Simulation summary

ordered Hf₀.₅Ti₀.₅N (space group Pmmn), Zr_Ti center, on 1 of 8 sublattice sites by r2SCAN -> electronic density of states near the Fermi level (within about 0.4 eV) 0.319 states/eV per atom
BiTaN₂S (space group P6̄m2), neutral Va_N center (4-fold site), simulation box of 30 atoms by PBEsol -> electronic density of states near the Fermi level (within about 0.4 eV) 0.241 states/eV per atom